Computed values

| Compound | Case | Theory | Remark | Bader charge of the reacting N atom at the transition state [e] | Bader charge of the reacting H atom at the transition state [e] | Bader charge of the reacting Mo atom at the transition state [e] | Bader charge of the reacting Cl atom at the transition state [e] |
|---|---|---|---|---|---|---|---|
| amorphous Si3N4 with 4.3 NH2 and 4.3 NH per nm² | reaction N-H* + MoCl5 → N-MoCl4* + HCl at a full inhibitor layer of benzotriazole (bound by benzotriazole + NH2* → C6H4N3* + NH3; 3.4 per nm²), 1.16 nm² cell | r2SCAN+rVV10 | an unconfirmed saddle; one patch of a glass that a learned potential made; the slab has a lower form | -1.93 | 0.41 | 2.09 | -0.49 |